Computed values

gas-phase EI fragmentation pathway ZnH(SH) + e⁻ → [ZnH]⁺ + SH + 2e⁻; B2GP-PLYP-D3(BJ)//ωB97X-D3(BJ) (remark: not checked against measurements); 0 K thermochemical limit for the reaction: 11.48 eV